Computed values

Within r2SCAN+rVV10, the Ta₂C(101̄0)/Nb₄O₅(101) interface is found to have an ideal work of separation of 3.79 J/m², a d_min (film–substrate) of 2.06 angstrom and a Φ(film) − Φ(substrate) of 0.57 eV.
GaSb(100) covered by Bi was studied in r²SCAN, where its specific interfacial energy equals 0.48 J/m².
HfSi on Si(111), with segregated Ga was studied in r²SCAN, where its specific interfacial energy equals 0.87 J/m².
Within a dielectric-dependent hybrid + spin-orbit coupling, the interface of SrₓPb₁₋ₓSnO₃ (x = 0.5) with BaₓPb₁₋ₓSnO₃ (x = 0.5), pseudomorphic on KTaO₃(001) is found to have an Ev(first layer) - Ev(second layer) of 0.371 eV, a computed Eg(first layer) of 3.373 eV and a computed Eg(second layer) of 3.159 eV.
SrIn₂P₂(0001)/monoclinic HfZrO₄(001) [ferroelectric hafnia (100)] was studied in r2SCAN+rVV10 with HSE06 band edges, where its Ev(film) - Ev(substrate) equals 3.89 eV and its Ec(film) - Ec(substrate) equals -0.82 eV.
Within r2SCAN+rVV10 with HSE06 band edges, TiAl(101) on SnSe(100) (Pnma) (remark: this method failed a lab check: a barrier's change between two metals on one substrate) is found to have a Schottky barrier height for electrons of 0.50 eV and a Schottky barrier height for holes of 0.48 eV.
Within r²SCAN, 6H-SiC(0001̄) covered by VPd₂ is found to have a specific interfacial energy of 1.17 J/m².
Within r2SCAN+rVV10, Cmcm VB(001) on Pbcn CaB2O4(001) is found to have a d_min (film–substrate) of 1.97 angstrom and a potential step due to the interface dipole of 0.75 eV.
Fm-3m LaMg3(111) on Fddd RuAl2(001) was studied in r2SCAN+rVV10, where its d_min (film–substrate) equals 2.58 angstrom and its potential step due to the interface dipole equals -1.45 eV.
Within r2SCAN+rVV10 with HSE06 band edges, Ni₂B(211) on SrCaGe(001) (remark: this method failed a lab check: a barrier's change between two metals on one substrate) is found to have a Schottky barrier height for electrons of 0.73 eV and a Schottky barrier height for holes of 0.12 eV.
the HfSe₂/HfSeS vdW heterojunction was studied in r2SCAN+rVV10 with HSE06 band edges (remark: this method failed a lab check: barrier for holes), where its Ev(bottom layer) - Ev(top layer) equals -0.260 eV.
the TaS₂/1L GeSe contact was studied in r2SCAN+rVV10, where its rigid work of separation equals 0.410 J/m², its vertical separation dz at the interface equals 3.094 angstrom, its contact work function equals 6.071 eV and its sheet-induced vacuum level shift equals -0.875 eV.